a-InGaZnO4 (low density, 4.75 g/cc), Ga atom (bonded to 4 O; 2.67 Å from the defect) at an O vacancy holding one H (charge +1; as H on metal; the missing O was bonded to 1 In and 2 Ga; nearest metals In at 2.0 Å, Ga at 2.7 Å, Ga at 2.9 Å, Zn at 3.2 Å and Zn at 3.3 Å) by r2SCAN (remark: not checked against measurements; a learned potential made the glass; includes a lasting rearrangement of the glass; without the cell's charged background, about 0.2 eV higher per unit of positive charge; with the core hole its sign may differ) -> initial-state ΔBE(Ga 1s) vs. the Ga mean in the defect-free film 0.28 eV, initial-state contribution to the Ga 1s binding energy shift, referenced to the same atom with no defect present 0.23 eV